Simulation summary

Ba3Sc4O9 (space group No. 163) by HSE06 -> magnetic moment 0.00 μB per atom
Ga2ReN3 (space group Cmc21) by r2SCAN -> magnetic moment 0.00 μB per atom
Ru2VO7 (space group No. 9) by r²SCAN+rVV10 -> magnetic moment 0.00 μB per atom
TiNb2O4 (space group No. 2) by r²SCAN+U -> magnetic moment 0.00 μB per atom
NiGa2Sb3 (space group No. 11) by r²SCAN+rVV10 -> magnetic moment 0.00 μB per atom
ZrRuO4 (space group No. 109) by r2SCAN -> magnetic moment 0.00 μB per atom
ScNbF7 (space group No. 44) by r²SCAN+rVV10 -> magnetic moment 0.00 μB per atom
Mn3Pd (space group No. 166) by r2SCAN -> magnetic moment 0.90 μB per atom